Simulation summary

Task: estimate the HISS result for an As dangling bond (backed by two Ga and one In) with S in place of the As near the interface of Al2O3 on In0.5Ga0.5As(110) (0.6 Å into In0.5Ga0.5As from interface 1 (top (110) face of In0.5Ga0.5As, in contact with Al2O3)) (remark: one site in one model; the defect moves or rebonds away from this site; not checked against measurements).
Answer: passivation reaction energy (negative if exothermic) exchanging atoms with orthorhombic S8 and grey As (Fermi level at mid-gap of In0.5Ga0.5As) -0.71 eV